Computed values

compound & space group & system & method & remark & formation energy [eV/atom] \\
\hline
Co$_4$MnW$_3$P$_4$ & Pm & - & MACE-MPA-0 (machine-learned potential) & - & -0.51 \\
LiBa$_3$Ru$_2$O$_9$ & P6$_3$/mmc & - & GGA-PBE & not the ground state & -1.92 \\
Zr2CSe & R-3m & - & GGA-PBEsol & - & -1.25 \\
ReS8V3 & - & free-standing 2D crystal & PET-OMat-S (machine-learned potential) & - & -0.86 \\
Li$_2$ClF & P4/mmm & - & GGA-PBEsol & doubtful: it includes the strain energy of another functional's geometry & -2.25 \\
CoAgCu$_3$ & Imm2 & - & GGA-PBE & - & 0.22 \\
MgZnCl$_4$ & C2/m & 2D sheet, 1 layer thick & DFT-LDA & doubtful: it includes the strain energy of another functional's geometry & -1.70 \\
HfTiSi$_8$C$_{10}$ & Cm & - & MACE-MPA-0 (machine-learned potential) & - & -0.14 \\
NiPdGe$_2$ & Pmn2$_1$ & - & PET-OMat-S (machine-learned potential) & - & -0.33 \\
WTiMoS$_6$ & P3m1 & - & optB88-vdW & - & -1.13 \\
Pb3Zr2TiO9 & Cm & - & SevenNet-0 (machine-learned potential) & - & -2.42 \\
Mn3Ir & P63/mmc & - & SevenNet-l3i5 (machine-learned potential) & - & -0.20 \\
Au4Pb2P3Sb & Cm & - & GGA-PBE & - & 0.03 \\
ZrSnS$_4$ & P2/m & - & PET-MAD-S 1.6+D3(BJ) (machine-learned potential) & - & -1.21 \\
TaNb$_3$P$_4$ & Pmm2 & - & revTPSS & doubtful: it includes the strain energy of another functional's geometry & -1.04 \\
SnGeSb$_4$Te$_8$ & Cm & - & r2SCAN meta-GGA & doubtful: it includes the strain energy of another functional's geometry & -0.11 \\
Mo$_2$Pt$_2$SSe$_4$Te$_3$ & Pm & - & rev-vdW-DF2 & - & -0.24 \\
SrCa$_3$O$_4$ & R$\bar{3}$m & - & SevenNet-l3i5 (machine-learned potential) & - & -2.88 \\
ZrNb$_3$Si$_2$C$_6$ & P3m1 & - & GGA-PBE & - & -0.03 \\
NiCu$_2$ & Fm$\bar{3}$m & - & WC & doubtful: it includes the strain energy of another functional's geometry & 0.49 \\
B$_2$AlN$_3$ & I$\bar{4}$m2 & - & GGA-PBE & - & -0.99 \\
Al$_3$InSb$_2$As$_2$ & Cmm2 & - & MACE-MPA-0 (machine-learned potential) & - & -0.25 \\
Sr2HfTiO6 & P4/mmm & - & r²SCAN+rVV10 & - & -3.59 \\
Ta$_3$Nb$_2$Si$_2$C$_3$ & Imm2 & - & PET-MAD-S 1.6 (machine-learned potential) & - & -0.26 \\